First-principles data

Formula & Space group & Method & Result & observed \\
\hline
lithium barium aluminum fluoride LiBaAlF6 & P-31c & r²SCAN & theoretical density 3.77 g cm⁻³; energy relative to competing phases 24 meV per atom; cohesive energy (E_coh) 5.24 eV atom⁻¹ & - \\
double perovskite FeCoSr2O6 & Fm-3m & r2SCAN+U & theoretical density 5.68 g cm⁻³; DOS at the Fermi level 0.14 per eV per atom & - \\
chromium rhenium oxide CrReO4 & C2/m & r2SCAN+rVV10 & theoretical density 8.24 g cm⁻³; energy relative to competing phases -13 meV per atom; cohesive energy (E_coh) 5.92 eV atom⁻¹; DOS at the Fermi level 0.10 per eV per atom & - \\
thallium chromium chloride Tl3CrCl5 & P4/mbm & r2SCAN+U+rVV10 & theoretical density 5.61 g cm⁻³; energy relative to competing phases 38 meV per atom & - \\
Li5CCl & P4/mmm & r2SCAN+rVV10 & theoretical density 1.52 g cm⁻³; cohesive energy (E_coh) 2.76 eV atom⁻¹ & - \\
manganese iron chromium oxide MnFeCrO4 & Imma & r2SCAN+U & theoretical density 4.99 g cm⁻³; energy relative to competing phases 36 meV per atom & - \\
rubidium tantalum telluride RbTaTe3 & P63/mmc & r2SCAN+rVV10 & theoretical density 6.32 g cm⁻³; energy relative to competing phases 17 meV per atom; cohesive energy (E_coh) 4.02 eV atom⁻¹; DOS at the Fermi level 0.39 per eV per atom & - \\
TmPd4In3 & R-3m & PBE & theoretical density 10.48 g cm⁻³; energy relative to competing phases 5 meV per atom; DOS at the Fermi level 0.36 per eV per atom & - \\
TcMnAl2 intermetallic & Fm-3m & r²SCAN & theoretical density 6.21 g cm⁻³; energy relative to competing phases -14 meV per atom; cohesive energy (E_coh) 4.58 eV atom⁻¹; DOS at the Fermi level 0.28 per eV per atom & - \\
ordered Cd0.5Zn0.5Te & P-4m2 & r²SCAN & theoretical density 5.66 g cm⁻³; energy relative to competing phases 13 meV per atom; cohesive energy (E_coh) 2.33 eV atom⁻¹ & - \\
BaSiH6 & C2/c & PBE & theoretical density 3.20 g cm⁻³; energy relative to competing phases -51 meV per atom; cohesive energy (E_coh) 2.75 eV atom⁻¹ & - \\
Co(OH)2 & Fdd2 & r²SCAN & theoretical density 3.27 g cm⁻³; energy relative to competing phases 68 meV per atom; cohesive energy (E_coh) 4.05 eV atom⁻¹ & Co(OH)2 (β, C6 type, P-3m1): density 3.81 g/cm³ \\
Np3Os4Pt5 & R3m & PBE & theoretical density 18.66 g cm⁻³; energy relative to competing phases 150 meV per atom; cohesive energy (E_coh) 6.65 eV atom⁻¹; DOS at the Fermi level 1.69 per eV per atom & - \\
scandium platinum silicide ScPtSi & P-62m & r²SCAN & theoretical density 9.16 g cm⁻³; energy relative to competing phases 53 meV per atom; cohesive energy (E_coh) 6.01 eV atom⁻¹; DOS at the Fermi level 0.39 per eV per atom & - \\
Cr3RhN & Pm-3m & PBE & theoretical density 8.01 g cm⁻³; energy relative to competing phases 4 meV per atom; cohesive energy (E_coh) 4.94 eV atom⁻¹; DOS at the Fermi level 0.99 per eV per atom & - \\
mercury gold sulfide HgAu2S2 & Cmce & r2SCAN+rVV10 & theoretical density 9.17 g cm⁻³; energy relative to competing phases -11 meV per atom; cohesive energy (E_coh) 3.05 eV atom⁻¹ & - \\
Y2CI & P63/mmc & r2SCAN+rVV10 & theoretical density 5.87 g cm⁻³; energy relative to competing phases -39 meV per atom; cohesive energy (E_coh) 5.43 eV atom⁻¹; DOS at the Fermi level 0.55 per eV per atom & - \\
Cu2MgSiSe4 & Pmn21 & r2SCAN+rVV10 & theoretical density 4.74 g cm⁻³; energy relative to competing phases 22 meV per atom; cohesive energy (E_coh) 3.84 eV atom⁻¹ & density 4.676 g/cm³ (orthorhombic, single crystal, calculated from X-ray cell) \\
Sr2LuUO6 & P21/c & r2SCAN+U & theoretical density 7.56 g cm⁻³; energy relative to competing phases -35 meV per atom & - \\
Ti5P3 & P63/mcm & PBE & theoretical density 4.75 g cm⁻³; energy relative to competing phases 25 meV per atom; cohesive energy (E_coh) 5.75 eV atom⁻¹; DOS at the Fermi level 1.19 per eV per atom & density 4.69 g/cm³ (crystal or theoretical maximum density) \\
Na2LiAuS2 & Ibam & r²SCAN & theoretical density 4.17 g cm⁻³; energy relative to competing phases 26 meV per atom; cohesive energy (E_coh) 3.26 eV atom⁻¹ & - \\
barium holmium aluminum oxide Ba12Ho7AlO24 & P-1 & HSE06 & theoretical density 7.07 g cm⁻³; energy relative to competing phases 36 meV per atom & - \\
vanadium rhenium ruthenium silicide V3Re3RuSi & R3m & r²SCAN & theoretical density 12.98 g cm⁻³; energy relative to competing phases 14 meV per atom; cohesive energy (E_coh) 6.43 eV atom⁻¹; DOS at the Fermi level 0.30 per eV per atom & - \\
KSiF5·H2O & Cmme & r2SCAN+rVV10 & theoretical density 2.62 g cm⁻³; energy relative to competing phases 3 meV per atom; cohesive energy (E_coh) 4.51 eV atom⁻¹ & - \\